DFT results

F-covered Pd(111) at a coverage of 11.4 F atoms/nm², starting from the clean surface, 0.79 nm² surface cell | r2SCAN+rVV10 (remark: a rebuilt layer, which a real surface needn't reach; from a provisional projection; its electronic state is in doubt; r2SCAN+rVV10's magnetism here may be an artefact) | pre-modification mean ICOHP of intact back bonds to Pd for lifted surface Pd coordinated by 4 added F -0.96 eV | ICOHP_avg of the unbroken back bonds to Pd following modification (raised surface Pd bearing 4 added F) -0.33 eV
amorphous In-Zn-O with In:Zn = 1:1, Zn atom (bonded to 4 O at 1.91 to 2.25 Å), quenched sample no. 5, free of defects | LAK on r2SCAN geometries (remark: such values missed their lab check; a learned potential made the glass) | electric quadrupole interaction constant C_Q(⁶⁷Zn) 37.5 MHz
amorphous In-Ga-O with In:Ga = 2:1, In atom (bonded to 5 O; to 6 O without the defect; 2.13 Å from the defect) at an O vacancy (charge 0; the missing O was bonded to 3 In and 1 Ga; nearest metals In at 2.0 Å, In at 2.1 Å, In at 2.1 Å, Ga at 2.3 Å and Ga at 4.0 Å) | DFT (r2SCAN) (remark: such values missed their lab check, which had only other elements; a learned potential made the glass; it may ionize in a larger cell) | C_Q (e²qQ/h) of ¹¹⁵In -358 MHz | EFG asymmetry parameter η 0.30
ScAl (Pm-3m), Mo migration by the vacancy mechanism, starting from Mo on Sc's site and a vacancy of Sc, whose lowest pair has Mo moved to Al's site | DFT (r2SCAN) (remark: not checked against measurements; the whole cell distorts, so it may depend on the cell's size; activation energies built on it missed their lab check) | migration barrier in all three dimensions 2.03 eV | highest saddle-point energy for solute jumps, relative to the most stable solute–vacancy pair 2.03 eV